We ran rev-vdW-DF2 on the In_Ti defect 3.1 Å beneath the Si/Ti-terminated (210) surface of TiSi (lattice constants b < c < a) and found that its height h of In above the top atoms of the bare surface is -2.65 Å, its shift of In from its lattice site is 0.50 Å, its closest indium–silicon contact distance is 2.67 Å, its closest indium–titanium contact distance is 2.80 Å, its partial charge on In from Bader analysis is 0.20 e and its greatest distance moved by a host atom is 0.61 Å.